Computed values

HCOOH(ads) → HCOO(ads) + H(ads) on acetylacetonate-covered Mo(321) (1.8 ligands/nm²), 1.67 nm² cell, acac: acetylacetonate by rev-vdW-DF2 (remark: the layer has a lower arrangement that the search missed) → r(O···H) of the scissile bond in the transition structure 1.30 angstrom, ν_imag of the transition state (magnitude, slab frozen) 1312 cm^-1, transition-state net Bader charge of the adsorbate -1.29 e, zero-point energy correction to the forward activation energy -0.21 eV
CH₃CH₂OH* dissociating to CH₃CH₂O* + H* on Ru(0001) at 3.1 Me-amd/nm², 1.59 nm² cell, Me-amd: N,N'-dimethylacetamidinate by rev-vdW-DF2 → r(O···H) of the scissile bond in the transition structure 1.38 angstrom, ν_imag of the transition state (magnitude, slab frozen) 1077 cm^-1, transition-state net Bader charge of the adsorbate -0.42 e, zero-point energy correction to the forward activation energy -0.20 eV